| crystal | space group | method | bulk modulus [GPa] |
|---|---|---|---|
| TiTcPtAl | F-43m | r2SCAN | 223 |
| Eu3Bi2 | R-3c | PBEsol | 24 |
| cubic TaZrSr2O6 | Fm-3m | SevenNet-l3i5 (machine-learned potential) | 157 |
| Ba3Sr3Pb2SbGe3 | C2 | SevenNet-0 (machine-learned potential) | 29 |
| TiCu5As | P4/mmm | PET-OMat-S (machine-learned potential) | 112 |
| orthorhombic PbBi2O5 | Cmc2_1 | MACE-MPA-0 (machine-learned potential) | 34 |
| orthorhombic Hg8SeTe7 | Pmm2 | MACE-MPA-0 (machine-learned potential) | 37 |
| orthorhombic InHg2CsTe4 | I222 | r2SCAN | 12 |
| AgCuZnSnTe4 | Aem2 | PET-OMAD-S (machine-learned potential) | 47 |
| Hg3S2Te | P63mc | PBEsol | 51 |
| cubic NbSrF6 | Fm-3m | PBEsol | 52 |
| rhombohedral RhYH6 | R-3m | SevenNet-0 (machine-learned potential) | 72 |